DFT results

* CdHgSSe (R3m), Cu substituting for Cd, 25% Cu: PBE unit cell dimension a 4.228 Å, c-axis length 20.92 Å, avg. dopant–NN distance (4 neighbors) 2.402 Å, ΔV$_{atom}$/V$_{atom}$ -5.032 %